Relaxed structures from a DFT study of a Ga vacancy near the interface of Al2O3 on As-terminated In0.5Ga0.5As(001)

They can include metastable forms and reference structures, such as a clean host or a free molecule. Learned potentials proposed many of the starting structures, and made any amorphous part.

A periodic cell (Al58As56Ga23H4In24O81, charge +1), relaxed in r2SCAN:
246
Lattice="11.849 0 0 0 11.7451 0 -0.5169 -0.4714 31.2563" pbc="T T T"
As 7.958 2.105 0.201
As 4.119 4.784 0.215
As 1.01 0.863 0.28
As 8.066 7.835 0.265
As 10.816 5.111 0.429
H 5.191 5.857 0.361
As 0.769 6.857 0.613
As 9.63 9.72 0.67
As 3.295 9.574 0.841
Ga 8.542 0.04 1.648
In 11.776 2.903 1.562
In 5.807 3.092 1.599
In 5.749 8.88 1.628
Ga 9.029 6.093 1.834
Ga 2.591 5.772 1.904
As 2.466 11.656 1.952
In 11.793 9.009 2.234
As 4.241 1.448 2.957
As 10.136 1.378 3.026
As 7.513 4.453 3.065
As 4.245 7.166 3.15
As 7.335 10.227 3.211
As 1.459 4.141 3.302
As 10.187 7.351 3.516
In -0.053 11.339 4.185
In 5.714 -0.047 4.594
Ga 8.767 2.805 4.554
Ga 2.888 2.718 4.665
In 11.72 5.644 4.741
In 5.824 5.685 4.675
Ga 8.701 8.753 4.807
Ga 3.124 8.332 4.951
As 1.431 1.121 5.908
As 7.364 1.38 6.054
As 4.217 4.205 6.13
As 10.066 4.206 6.138
As 4.183 10.169 6.106
As 10.166 10.251 6.068
As 1.446 7.138 6.209
As 7.327 7.223 6.166
Ga 8.758 -0.086 7.531
In -0.124 2.648 7.464
In 5.801 2.771 7.639
Ga 2.837 5.644 7.623
Ga 8.712 5.729 7.598
In 11.662 8.712 7.6
Ga 2.752 11.571 7.58
In 5.763 8.679 7.665
As 4.164 1.274 9.042
As 10.105 1.318 9.033
As 1.42 4.167 8.99
As 10.084 7.191 9.049
As 7.402 10.188 9.03
As 7.36 4.284 9.087
As 4.154 7.157 9.057
As 1.441 10.118 9.083
In -0.171 -0.147 10.54
Ga 2.805 2.764 10.501
Ga 8.759 2.805 10.497
In 11.664 5.653 10.486
Ga 2.792 8.6 10.535
Ga 8.723 8.69 10.531
In 5.79 -0.152 10.562
In 5.73 5.721 10.58
As 1.409 1.366 11.974
As 7.39 1.392 11.983
As 4.139 4.21 12.024
As 10.105 4.194 12.018
As 1.382 7.131 11.962
As 7.333 7.221 11.987
As 4.212 10.037 11.959
As 10.097 10.144 12.019
Ga 2.819 -0.175 13.283
Ga 8.682 5.695 13.384
Ga 8.775 -0.036 13.459
In 5.813 2.818 13.538
Ga 2.691 5.644 13.46
In -0.17 8.621 13.481
In -0.15 2.776 13.59
In 5.773 8.63 13.585
As 4.152 1.232 14.775
As 1.442 10.23 14.782
As 4.025 7.095 14.902
As 9.985 7.122 14.854
As 7.429 10.265 14.875
As 7.329 4.408 15.032
As 10.133 1.327 15.124
As 1.4 4.236 15.124
Ga 2.864 8.842 16.24
Ga 8.795 8.767 16.298
In 5.635 -0.216 16.362
Ga 2.793 2.51 16.401
Ga 8.701 2.918 16.456
In 11.533 5.77 16.478
In -0.078 -0.25 16.591
In 5.528 5.71 16.567
As 0.769 7.963 17.478
As 6.595 7.964 17.503
H 8.422 0.326 17.746
As 2.12 0.574 17.777
As 7.314 1.362 17.765
As 4.552 3.518 17.753
As 4.665 9.584 17.839
As 10.653 9.451 17.905
As 9.976 4.511 18.238
H 1.101 7.68 18.93
Al 2.996 3.966 19.439
O 9.604 -0.247 19.745
O 1.393 4.677 19.755
O 6.862 5.909 19.829
Al -0.179 3.756 19.86
Al 6.905 7.855 19.909
O -0.017 1.968 19.963
Al 8.619 5.72 19.97
Al 1.558 1.063 20.074
Al 7.445 1.756 20.197
O 6.924 9.629 20.188
O 4.515 0.359 20.323
O 8.763 7.495 20.405
Al 10.389 1.055 20.5
O 9.117 2.338 20.525
Al 8.325 10.675 20.52
O 2.731 2.505 20.641
O 3.807 5.176 20.563
O 6.075 2.804 20.719
Al 5.625 10.838 20.653
Al 4.478 1.971 20.773
Al 5.459 5.763 20.882
O 7.125 0.178 20.967
Al 2.116 5.855 21.047
O 5.443 7.53 21.099
O 1.134 -0.108 21.285
O 2.627 7.529 21.432
O 11.129 3.88 21.586
O 8.724 4.972 21.603
O 0.373 6.409 21.607
Al 9.834 8.249 21.67
O -0.318 8.906 21.86
O 9.112 9.873 21.888
Al 9.319 3.337 22.012
Al 4.136 8.327 22.034
O 4.726 10.047 22.036
O 10.485 0.742 22.283
O 6.222 5.145 22.414
Al 1.072 7.868 22.405
Al 0.645 10.416 22.376
O 4.388 2.663 22.512
Al 6.158 3.344 22.471
O 1.966 4.77 22.504
Al 0.165 5.003 22.627
O 7.776 2.567 22.651
Al 2.688 3.208 22.758
Al 7.906 5.912 22.921
O 9.262 7.174 23.003
O 1.922 9.414 23.056
Al 9.727 10.854 23.22
Al 11.392 1.848 23.344
O 1.222 2.418 23.325
Al 4.774 10.986 23.597
O 10.086 3.011 23.67
O 4.093 7.737 23.748
O 5.873 0.757 23.752
O 11.402 10.741 23.829
O 8.458 0.017 24.013
Al 7.464 1.476 24.003
O 3.516 0.522 24.14
O 1.224 7.311 24.107
O 6.087 3.174 24.325
O 11.428 5.185 24.317
O 7.07 7.06 24.269
Al 4.615 1.954 24.437
O 8.296 4.865 24.38
O 6.115 10.015 24.393
O 9.046 9.435 24.549
O 3.195 3.309 24.63
Al 8.798 7.712 24.65
Al 2.564 8.576 24.589
Al 5.375 7.207 24.828
Al 9.94 4.31 24.888
O 3.748 9.98 24.877
O -0.074 1.413 25.036
Al 7.705 10.446 24.973
Al 6.659 4.659 25.106
Al 1.496 2.401 25.228
O 5.09 5.499 25.293
Al 0.798 6.092 25.331
Al -0.151 -0.283 25.409
Al 2.997 -0.291 25.695
O 7.89 1.675 25.79
Al 3.579 4.629 25.817
O 2.451 5.907 25.968
O 9.556 6.96 25.991
Al 5.303 9.863 26.012
O 1.328 10.751 25.98
O 2.43 1.308 26.302
O 4.918 1.97 26.265
O 0.947 3.693 26.258
O 9.839 3.464 26.431
O 5.298 8.112 26.373
O 2.219 8.446 26.36
O 10.295 0.021 26.491
Al 9.524 1.664 26.573
O 7.095 10.272 26.614
Al 6.542 2.345 26.73
O 6.809 4.11 26.755
O 0.284 6.72 26.91
O 4.378 11.091 26.928
Al 10.58 7.531 27.28
O 11.134 9.24 27.309
Al 1.119 9.55 27.372
Al 3.485 2.049 27.537
O 3.492 3.864 27.458
Al 2.099 6.981 27.51
Al 1.05 3.67 27.997
Al 10.602 10.817 28.002
Al 5.154 7.627 28.107
O 9.354 1.933 28.346
Al 9.65 3.714 28.255
O 3.785 6.527 28.286
Al 7.674 10.014 28.276
O 6.871 2.002 28.392
Al 6.722 4.855 28.355
O 8.387 8.46 28.384
O 0.428 11.149 28.436
O 6.55 6.589 28.467
O 1.826 2.147 28.632
O 11.297 4.08 28.707
O 1.749 8.461 28.716
O 9.03 11.113 28.739
Al 4.723 11.213 28.686
O 8.431 4.901 28.788
O 1.628 5.268 28.768
O 4.421 1.338 28.912
O 10.317 6.742 28.877
O 4.636 9.135 28.915
Al 3.563 4.886 28.985
O 6.518 11.156 29.034
Al 8.416 6.861 29.114
Al 7.986 0.813 29.175
O 5.399 4.087 29.22
Al 1.555 0.483 29.343
O 2.952 11.054 29.253
Al -0.188 5.67 29.514
Al 5.662 2.349 29.667
Al 2.983 9.307 29.678
H 9.588 9.416 30.506

A periodic cell (Al58As56Ga23H4In24O81, charge +2, net moment 1 μB), relaxed in r2SCAN:
246
Lattice="11.849 0 0 0 11.7451 0 -0.5169 -0.4714 31.2563" pbc="T T T"
As 0.618 0.666 0.13
As 7.915 2.076 0.234
As 4.172 4.792 0.244
As 8.028 7.784 0.27
As 10.675 4.949 0.427
H 5.253 5.854 0.379
As 0.689 6.601 0.487
As 9.492 9.742 0.558
As 3.168 9.191 0.713
In -0.01 2.824 1.537
In 5.692 8.911 1.578
Ga 8.452 0.029 1.673
In 11.783 8.907 1.663
In 5.766 3.059 1.779
As 1.743 10.935 1.781
Ga 2.597 5.757 1.879
Ga 9.093 6.121 1.891
As 4.093 1.39 2.897
As 10.047 1.465 3.012
As 7.51 4.532 3.1
As 4.227 7.199 3.168
As 7.243 10.263 3.226
As 1.457 4.146 3.296
As 10.338 7.545 3.437
In 5.665 0.121 4.551
Ga 3.021 2.811 4.596
Ga 8.729 2.914 4.586
In 11.503 0.175 4.722
In 11.755 5.733 4.681
In 5.829 5.762 4.7
Ga 8.715 8.839 4.705
Ga 3.189 8.388 4.991
As 1.557 1.351 6.049
As 7.374 1.428 6.072
As 10.099 4.318 6.12
As 7.382 7.312 6.131
As 4.218 10.265 6.115
As 4.236 4.288 6.165
As 1.473 7.194 6.204
As 10.121 10.244 6.159
In -0.1 2.829 7.535
Ga 8.737 -0.007 7.577
In 5.822 2.838 7.637
Ga 2.869 5.73 7.635
Ga 8.734 5.813 7.578
In 11.721 8.736 7.627
In 5.808 8.765 7.634
Ga 2.791 11.618 7.624
As 10.126 1.409 9.034
As 4.184 1.355 9.06
As 1.46 4.294 9.056
As 7.382 4.363 9.073
As 4.198 7.246 9.054
As 10.091 7.263 9.059
As 1.452 10.19 9.106
As 7.409 10.253 9.066
In -0.169 -0.071 10.537
Ga 2.83 2.837 10.516
Ga 8.764 2.884 10.485
In 11.665 5.75 10.509
Ga 2.823 8.678 10.523
Ga 8.742 8.755 10.539
In 5.788 -0.078 10.565
In 5.751 5.785 10.568
As 1.425 1.427 11.974
As 7.389 1.466 11.971
As 4.166 4.278 12.037
As 10.109 4.266 12.012
As 1.4 7.232 11.957
As 7.35 7.28 11.989
As 4.223 10.108 11.969
As 10.115 10.211 12.028
Ga 2.824 -0.11 13.279
Ga 8.754 0.022 13.421
Ga 2.706 5.739 13.416
Ga 8.693 5.753 13.38
In 5.833 2.879 13.549
In -0.159 8.683 13.493
In -0.146 2.837 13.553
In 5.789 8.693 13.568
As 4.178 1.256 14.788
As 1.492 10.271 14.805
As 4.038 7.165 14.878
As 9.999 7.171 14.861
As 7.442 10.315 14.867
As 7.355 4.465 15.032
As 10.088 1.409 15.057
As 1.383 4.35 15.051
Ga 2.864 2.736 16.242
Ga 8.793 8.804 16.291
Ga 2.89 8.855 16.266
In 5.683 -0.183 16.383
In -0.251 11.46 16.426
Ga 8.701 2.972 16.476
In 5.537 5.773 16.515
In 11.527 5.812 16.501
As 0.78 7.999 17.491
As 6.616 7.987 17.506
As 1.712 1.001 17.608
As 4.588 3.599 17.691
H 8.451 0.375 17.754
As 7.333 1.403 17.78
As 10.658 9.487 17.91
As 4.711 9.592 17.857
As 10.006 4.5 18.248
H 1.099 7.741 18.949
Al 3.025 3.946 19.402
O 9.595 -0.265 19.75
O 1.413 4.638 19.75
O 6.873 5.881 19.815
Al -0.155 3.724 19.875
Al 6.915 7.824 19.915
O 0.004 1.929 19.957
Al 8.629 5.691 19.979
Al 1.592 1.034 20.065
Al 7.44 1.739 20.227
O 6.931 9.594 20.197
O 4.479 0.297 20.303
O 2.772 2.425 20.448
O 8.776 7.467 20.386
Al 10.393 1.032 20.503
O 9.122 2.317 20.529
Al 8.318 10.653 20.527
O 3.818 5.13 20.555
Al 5.612 10.79 20.639
O 6.031 2.751 20.724
Al 4.45 1.896 20.811
Al 5.466 5.727 20.869
O 7.104 0.149 20.951
Al 2.13 5.808 21.042
O 5.446 7.494 21.084
O 1.171 -0.179 21.218
O 2.632 7.486 21.41
O 11.146 3.831 21.599
O 8.727 4.941 21.608
O 0.377 6.363 21.59
Al 9.837 8.216 21.661
O -0.312 8.867 21.821
O 9.119 9.841 21.88
Al 9.317 3.306 22.026
Al 4.136 8.286 22.027
O 4.727 10.006 22.031
O 10.522 0.725 22.276
Al 0.65 10.378 22.344
O 6.214 5.103 22.4
Al 1.075 7.831 22.376
O 4.326 2.638 22.509
Al 6.128 3.306 22.473
O 1.976 4.759 22.523
O 7.758 2.534 22.634
Al 0.166 4.977 22.636
Al 2.708 3.254 22.94
Al 7.893 5.873 22.931
O 9.259 7.139 22.988
O 1.931 9.376 23.021
Al 9.723 10.802 23.229
Al 11.397 1.84 23.35
O 1.236 2.409 23.361
Al 4.773 10.943 23.596
O 5.867 0.727 23.724
O 10.074 2.984 23.684
O 4.091 7.686 23.735
O 11.403 10.684 23.8
O 8.457 -0.01 23.996
Al 7.459 1.446 23.999
O 1.209 7.285 24.082
O 3.518 0.478 24.16
O 7.065 7.041 24.238
O 6.065 3.128 24.316
O 11.429 5.143 24.326
O 8.274 4.822 24.391
O 6.116 9.992 24.393
Al 4.625 1.89 24.478
O 9.043 9.412 24.54
Al 8.788 7.687 24.629
Al 2.563 8.541 24.565
O 3.22 3.268 24.702
Al 5.376 7.162 24.82
Al 9.928 4.285 24.914
O 3.753 9.931 24.868
O -0.07 1.343 25.019
Al 7.703 10.427 24.975
Al 6.65 4.586 25.133
Al 1.475 2.314 25.282
O 5.096 5.457 25.311
Al 0.778 6.091 25.32
Al -0.16 -0.351 25.39
Al 2.996 -0.356 25.706
O 7.882 1.626 25.793
Al 3.591 4.591 25.879
O 9.557 6.906 25.946
O 1.327 10.674 25.926
O 2.42 5.833 25.952
Al 5.305 9.82 26.015
O 2.43 1.233 26.335
O 4.928 1.889 26.29
O 0.926 3.587 26.308
O 2.216 8.373 26.324
O 9.826 3.424 26.45
O 5.309 8.067 26.362
O 10.296 -0.017 26.482
Al 9.516 1.622 26.59
O 7.091 10.243 26.611
Al 6.545 2.263 26.775
O 6.789 4.03 26.775
O 0.261 6.672 26.916
O 4.356 11.016 26.952
Al 10.54 7.498 27.258
O 11.111 9.196 27.262
Al 1.103 9.479 27.326
O 3.492 3.788 27.493
Al 2.104 6.915 27.488
Al 3.483 1.97 27.577
Al 1.058 3.579 28.036
Al 10.612 10.773 27.992
Al 5.159 7.567 28.092
O 3.795 6.456 28.245
Al 9.656 3.664 28.293
O 8.385 8.397 28.339
Al 7.673 9.962 28.267
O 6.88 1.928 28.431
O 9.363 1.883 28.364
Al 6.719 4.789 28.372
O 0.465 11.057 28.372
O 6.546 6.526 28.461
O 1.825 2.058 28.686
O 11.308 4.037 28.727
O 1.645 5.221 28.727
O 1.724 8.384 28.665
Al 4.718 11.133 28.718
O 9.03 11.064 28.713
O 8.428 4.856 28.782
O 10.302 6.697 28.846
O 4.429 1.261 28.937
O 4.623 9.062 28.904
Al 3.578 4.836 29.009
Al 8.403 6.807 29.108
O 6.516 11.074 29.059
Al 8.008 0.757 29.218
O 5.403 4.014 29.239
O 2.953 10.976 29.321
Al 1.525 0.377 29.383
Al -0.131 5.67 29.38
Al 2.959 9.207 29.643
Al 5.661 2.276 29.707
H 9.306 9.498 30.37

A periodic cell (Al58As56Ga23H4In24O81, charge +2, net moment 1 μB), relaxed in r2SCAN:
246
Lattice="11.849 0 0 0 11.7451 0 -0.5169 -0.4714 31.2563" pbc="T T T"
As 7.928 2.104 0.203
As 4.099 4.765 0.158
As 8.046 7.824 0.2
As 10.533 4.923 0.394
H 5.169 5.827 0.368
As 0.579 6.563 0.498
As 3.326 9.695 0.645
As 9.536 9.75 0.618
As 2.625 0.294 1.067
In 5.667 8.835 1.522
In 5.724 3.045 1.605
Ga 8.384 0.03 1.661
Ga 2.529 5.759 1.826
Ga 8.882 6.052 1.857
In 11.626 8.686 1.918
In 11.299 3.116 2.042
As 4.064 1.392 2.843
As 7.329 4.489 3.099
As 4.071 7.259 3.078
As 1.388 10.295 3.139
As 9.922 1.278 3.187
As 7.185 10.205 3.169
As 1.398 4.203 3.321
As 10.068 7.34 3.508
Ga 8.569 2.875 4.611
In 5.62 5.802 4.636
Ga 2.693 8.729 4.584
In 5.538 11.655 4.579
Ga 2.765 2.719 4.666
In 11.583 11.571 4.695
In 11.646 5.724 4.83
Ga 8.577 8.783 4.776
As 7.19 1.383 6.034
As 1.355 1.322 6.121
As 4.109 4.236 6.091
As 9.953 4.253 6.146
As 1.408 7.267 6.145
As 7.198 7.264 6.138
As 4.03 10.172 6.101
As 9.961 10.204 6.2
Ga 8.582 -0.055 7.586
In 5.684 2.82 7.639
In 11.609 2.81 7.611
Ga 2.73 5.73 7.574
Ga 8.594 5.782 7.595
In 5.638 8.742 7.638
In 11.599 8.692 7.637
Ga 2.704 11.615 7.624
As 9.99 1.346 9.044
As 1.358 4.301 9.047
As 4.073 7.189 9.042
As 4.089 1.327 9.082
As 7.267 4.316 9.08
As 9.978 7.216 9.068
As 1.356 10.157 9.091
As 7.267 10.209 9.068
In 11.594 -0.111 10.549
Ga 2.727 2.825 10.522
Ga 8.667 2.839 10.511
In 11.572 5.728 10.546
Ga 2.714 8.632 10.535
Ga 8.634 8.728 10.548
In 5.7 -0.106 10.609
In 5.646 5.761 10.579
As 1.34 1.399 11.974
As 7.324 1.425 12.008
As 4.082 4.248 12.044
As 10.033 4.214 12.029
As 1.32 7.186 11.995
As 7.261 7.242 11.997
As 4.134 10.056 11.973
As 10.029 10.17 12.029
Ga 2.752 -0.147 13.291
Ga 8.622 5.72 13.393
Ga 8.721 -0.008 13.473
Ga 2.636 5.682 13.475
In 11.621 8.671 13.513
In -0.202 2.804 13.6
In 5.757 2.854 13.562
In 5.711 8.656 13.597
As 4.109 1.243 14.78
As 1.401 10.263 14.813
As 3.978 7.117 14.923
As 9.94 7.137 14.861
As 7.379 10.283 14.88
As 7.298 4.423 15.049
As 10.103 1.336 15.13
As 1.367 4.252 15.128
Ga 8.755 8.784 16.296
Ga 2.827 8.863 16.269
In 5.599 -0.196 16.38
Ga 2.766 2.525 16.407
Ga 8.685 2.924 16.457
In 11.507 5.784 16.474
In -0.111 -0.227 16.625
In 5.497 5.723 16.57
As 0.733 7.974 17.483
As 6.569 7.969 17.497
H 8.425 0.315 17.722
As 4.57 3.499 17.734
As 2.108 0.588 17.794
As 7.321 1.356 17.771
As 10.614 9.459 17.909
As 4.652 9.595 17.866
As 10.011 4.475 18.237
H 1.058 7.681 18.935
Al 3.039 3.944 19.434
O 9.634 -0.259 19.737
O 1.439 4.653 19.762
O 6.914 5.878 19.807
Al -0.142 3.747 19.877
Al 8.668 5.688 19.95
Al 6.954 7.834 19.883
O 0.024 1.959 20.005
Al 1.606 1.066 20.105
Al 7.502 1.734 20.199
O 6.967 9.612 20.165
O 4.551 0.36 20.317
O 8.807 7.466 20.382
Al 10.44 1.017 20.511
O 3.866 5.152 20.549
Al 8.361 10.654 20.512
O 9.176 2.299 20.563
Al 5.663 10.828 20.613
O 2.783 2.506 20.679
O 6.138 2.786 20.737
Al 4.536 1.967 20.782
Al 5.519 5.732 20.865
O 7.163 0.159 20.965
Al 2.178 5.836 21.033
O 5.504 7.504 21.068
O 1.183 -0.084 21.336
O 2.678 7.528 21.353
O 11.178 3.885 21.606
O 8.78 4.928 21.578
O 0.435 6.375 21.61
Al 9.865 8.23 21.645
O -0.279 8.899 21.807
Al 4.189 8.329 21.948
O 9.143 9.846 21.881
Al 9.393 3.31 22.036
O 4.776 10.045 22.009
O 10.56 0.641 22.291
Al 1.126 7.877 22.307
O 6.283 5.118 22.41
Al 0.674 10.408 22.381
O 4.446 2.644 22.533
Al 6.218 3.316 22.491
O 2.074 4.798 22.521
O 7.843 2.555 22.686
Al 2.74 3.2 22.728
Al 0.264 4.966 22.656
Al 7.982 5.843 22.895
O 9.263 7.159 22.984
O 2.005 9.42 22.972
Al 9.78 10.808 23.219
Al -0.354 1.765 23.314
O 1.241 2.504 23.287
Al 4.812 10.986 23.579
O 10.193 2.928 23.697
O 4.161 7.713 23.657
O 5.925 0.75 23.776
O 11.427 10.588 23.877
O 8.529 -0.005 24.032
Al 7.533 1.452 24.019
O 1.28 7.371 24.023
O 3.548 0.505 24.186
O -0.378 5.211 24.346
O 7.089 6.897 24.322
Al 4.659 1.939 24.449
O 6.133 3.187 24.351
O 8.395 4.811 24.359
O 6.166 9.994 24.353
Al 2.688 8.549 24.466
O 9.065 9.389 24.526
Al 8.806 7.67 24.638
O 3.211 3.232 24.651
Al 5.381 7.158 24.784
O 3.804 9.956 24.84
O 0.167 1.185 24.898
Al 10.021 4.243 24.891
Al 7.748 10.418 24.94
Al 6.697 4.732 25.058
Al 1.576 2.281 25.229
O 5.035 5.473 25.272
Al 0.732 6.305 25.279
Al -0.097 11.326 25.457
Al 3.041 -0.375 25.745
O 7.95 1.673 25.802
Al 3.544 4.584 25.786
O 2.27 5.733 25.963
O 9.566 7.033 26.022
Al 5.374 9.823 25.969
O 1.358 10.559 26.095
O 2.52 8.235 26.229
O 4.959 1.973 26.279
O 0.91 3.432 26.335
O 5.395 8.073 26.311
O 2.467 1.195 26.398
O 9.895 3.465 26.472
O 10.463 0.137 26.586
Al 9.556 1.685 26.633
O 7.172 10.209 26.585
Al 6.588 2.39 26.686
O 6.854 4.16 26.716
O 0.277 7.225 26.757
O 4.49 11.064 26.88
Al 1.081 9.002 27.041
Al 10.366 7.815 27.371
Al 3.552 2.011 27.546
O 3.514 3.836 27.452
Al 2.259 6.829 27.477
O 11.189 9.453 27.479
Al 1.109 3.62 28.025
Al 5.236 7.609 28.031
O 3.929 6.429 28.208
Al 7.805 10.002 28.221
Al 10.757 11.056 28.197
Al 9.727 3.713 28.305
Al 6.81 4.879 28.312
O 8.642 8.442 28.268
O 6.908 2 28.351
O 9.375 1.955 28.401
O 6.663 6.626 28.428
O 1.607 5.386 28.596
O 1.832 8.34 28.572
Al 4.806 11.171 28.633
O 9.074 11.143 28.742
O 1.975 2.206 28.786
O 11.371 4.085 28.775
O 8.502 4.921 28.777
O 10.395 6.748 28.832
O 4.694 9.113 28.803
O 4.493 1.293 28.919
Al 3.769 4.812 28.959
O 6.596 11.103 29
O 0.191 -0.081 29.131
Al 8.495 6.839 29.098
O 2.979 11.033 29.101
Al 8.005 0.808 29.163
O 5.499 4.087 29.197
Al -0.064 5.748 29.356
Al 1.743 0.549 29.469
Al 3.014 9.282 29.493
Al 5.729 2.325 29.648
H 9.473 9.49 30.455

A periodic cell (Al58As56Ga23H4In24O81, charge +2, net moment 1 μB), relaxed in r2SCAN:
246
Lattice="11.849 0 0 0 11.7451 0 -0.5169 -0.4714 31.2563" pbc="T T T"
As 4.149 4.652 0.149
As 7.938 2.063 0.213
As 0.635 6.407 0.219
As 8.119 7.727 0.248
As 10.672 4.692 0.295
H 5.191 5.749 0.32
As 2.127 1.107 0.648
As 9.601 9.672 0.579
As 3.085 10.573 0.995
Ga 8.505 0.005 1.631
In -0.008 2.726 1.704
In 5.746 2.994 1.693
Ga 2.527 5.661 1.694
In 11.659 8.396 1.719
In 5.91 8.682 1.703
Ga 9.079 5.833 1.828
As 1.537 9.951 2.865
As 10.101 1.306 3.04
As 4.076 1.472 2.963
As 4.119 7.189 2.96
As 7.457 4.416 3.059
As 7.298 10.281 3.211
As 1.45 4.204 3.304
As 10.133 7.264 3.457
Ga 2.863 8.65 4.541
In -0.016 11.65 4.456
In 5.617 0.034 4.582
Ga 8.75 2.843 4.55
In 5.818 5.822 4.57
Ga 2.989 2.879 4.656
Ga 8.74 8.813 4.733
In 11.738 5.705 4.789
As 1.534 1.355 6.012
As 7.367 1.394 6.015
As 4.145 10.171 6.03
As 10.224 10.249 6.048
As 10.068 4.239 6.122
As 4.267 4.37 6.113
As 1.514 7.262 6.091
As 7.344 7.307 6.094
Ga 8.781 -0.051 7.503
In -0.106 2.775 7.542
In 5.83 2.848 7.59
Ga 2.856 5.798 7.574
Ga 8.711 5.782 7.559
In -0.116 8.715 7.585
In 5.751 8.762 7.591
Ga 2.808 11.617 7.555
As 4.197 1.349 9.006
As 10.117 1.361 9.016
As 1.466 4.309 8.983
As 4.185 7.246 9.041
As 10.095 7.24 9.011
As 7.415 10.23 8.984
As 7.375 4.343 9.062
As 1.464 10.185 9.058
In -0.152 -0.1 10.531
In 5.819 -0.086 10.529
Ga 2.828 2.841 10.471
Ga 8.769 2.853 10.482
In 11.673 5.731 10.492
Ga 2.814 8.677 10.522
Ga 8.738 8.742 10.501
In 5.739 5.779 10.559
As 1.43 1.432 11.944
As 4.239 10.107 11.939
As 7.406 1.442 11.974
As 10.118 4.246 12
As 4.157 4.267 12.012
As 1.401 7.207 11.954
As 7.353 7.271 11.963
As 10.11 10.188 12.002
Ga 2.836 -0.113 13.265
Ga 8.788 0.005 13.45
Ga 2.7 5.701 13.447
Ga 8.693 5.743 13.374
In 5.823 2.865 13.532
In -0.159 8.675 13.486
In -0.136 2.824 13.573
In 5.79 8.678 13.563
As 4.161 1.281 14.774
As 1.464 10.287 14.772
As 4.044 7.144 14.888
As 9.998 7.162 14.855
As 7.442 10.302 14.868
As 7.343 4.45 15.026
As 10.15 1.368 15.108
As 1.411 4.283 15.113
Ga 2.876 8.882 16.233
Ga 8.807 8.806 16.301
In 5.644 -0.182 16.352
Ga 2.796 2.556 16.398
Ga 8.715 2.952 16.447
In 11.539 5.799 16.487
In -0.063 -0.209 16.583
In 5.535 5.748 16.56
As 0.785 7.999 17.467
As 6.606 7.99 17.513
H 8.434 0.351 17.726
As 7.327 1.39 17.748
As 2.127 0.62 17.784
As 4.545 3.558 17.764
As 4.683 9.619 17.842
As 10.671 9.491 17.903
As 9.987 4.515 18.249
H 1.133 7.732 18.919
Al 2.982 3.974 19.455
O 9.57 -0.263 19.751
O 1.376 4.67 19.796
Al -0.19 3.739 19.892
O 6.847 5.9 19.851
Al 6.888 7.837 19.923
O -0.024 1.946 19.995
Al 8.609 5.705 19.977
Al 1.559 1.046 20.096
Al 7.442 1.74 20.183
O 6.897 9.603 20.223
O 4.469 0.342 20.34
O 8.755 7.48 20.401
Al 10.377 1.026 20.505
O 9.114 2.314 20.542
Al 8.292 10.66 20.532
O 3.789 5.162 20.602
Al 5.582 10.812 20.64
O 2.724 2.511 20.683
O 6.075 2.79 20.719
Al 4.479 1.958 20.77
O 7.086 0.167 20.946
Al 5.444 5.744 20.905
Al 2.092 5.837 21.095
O 5.42 7.508 21.129
O 1.147 -0.136 21.303
O 2.591 7.507 21.492
O 11.124 3.854 21.625
O 8.713 4.943 21.608
O 0.347 6.378 21.682
Al 9.816 8.236 21.666
O -0.334 8.888 21.88
O 9.098 9.86 21.893
Al 9.314 3.312 22.028
O 4.687 10.023 22.044
Al 4.111 8.299 22.066
O 10.494 0.692 22.288
O 6.213 5.118 22.438
Al 0.641 10.392 22.393
O 4.397 2.621 22.521
Al 6.154 3.314 22.476
Al 1.028 7.84 22.47
O 1.965 4.753 22.55
O 7.77 2.546 22.666
Al 2.686 3.171 22.709
Al 0.164 4.961 22.692
Al 7.897 5.874 22.928
O 9.223 7.156 22.991
O 1.898 9.384 23.106
Al 9.734 10.842 23.216
Al 11.403 1.811 23.337
O 1.224 2.395 23.3
Al 4.746 10.954 23.601
O 10.084 2.959 23.692
O 5.868 0.71 23.772
O 4.063 7.709 23.792
O 11.398 10.697 23.862
O 8.451 -0.002 24.004
Al 7.455 1.454 24.014
O 3.501 0.477 24.17
O 1.133 7.325 24.206
O 6.08 3.138 24.337
O 7.053 7.019 24.319
Al 4.609 1.915 24.437
O 8.288 4.835 24.394
O 11.401 5.154 24.383
O 6.084 9.959 24.386
O 9.031 9.419 24.546
O 3.196 3.256 24.626
Al 8.784 7.698 24.631
Al 2.538 8.541 24.627
Al 9.917 4.252 24.908
Al 5.357 7.188 24.87
O 3.722 9.941 24.919
Al 7.679 10.425 24.93
O -0.021 1.353 25.01
Al 6.63 4.642 25.097
Al 1.528 2.347 25.203
O 5.051 5.476 25.303
Al -0.143 -0.32 25.434
Al 0.692 6.11 25.441
Al 2.993 -0.335 25.74
O 7.896 1.643 25.802
Al 3.529 4.598 25.792
O 9.622 6.997 25.949
O 2.382 5.872 25.987
Al 5.301 9.838 26.015
O 1.312 10.719 26.099
O 0.969 3.622 26.248
O 2.437 1.265 26.329
O 4.936 1.883 26.266
O 5.286 8.102 26.433
O 2.198 8.382 26.416
O 10.34 0.051 26.544
O 9.818 3.44 26.467
Al 9.511 1.659 26.609
O 7.101 10.264 26.585
Al 6.544 2.311 26.732
O 6.788 4.081 26.747
O 4.374 11.015 26.977
O 0.218 6.661 27.154
O 3.541 3.804 27.419
Al 10.299 7.722 27.372
O 11.143 9.301 27.391
Al 1.122 9.469 27.424
Al 3.529 1.996 27.523
Al 2.172 6.912 27.538
Al 1.084 3.595 27.977
Al 10.65 10.904 28.078
Al 5.14 7.617 28.171
O 8.517 8.411 28.205
Al 7.722 9.983 28.214
Al 9.663 3.695 28.323
Al 6.717 4.843 28.33
O 3.832 6.464 28.28
O 6.867 1.933 28.394
O 9.365 1.91 28.394
O 6.569 6.595 28.476
O 11.332 4.126 28.608
O 1.859 2.127 28.666
O 1.73 5.215 28.656
Al 4.729 11.142 28.725
O 0.403 11.209 28.673
O 8.414 4.888 28.769
O 1.728 8.381 28.789
O 9.034 11.088 28.754
O 4.428 1.276 28.928
Al 3.607 4.806 28.946
Al -0.071 5.84 28.947
O 10.221 6.753 28.876
O 6.522 11.029 29.04
Al 8.385 6.82 29.094
O 4.565 9.033 29.103
Al 7.999 0.787 29.199
O 5.423 4.046 29.203
O 2.965 10.985 29.258
Al 1.65 0.495 29.431
Al 5.663 2.306 29.678
Al 2.879 9.279 29.788
H 9.463 9.374 30.388
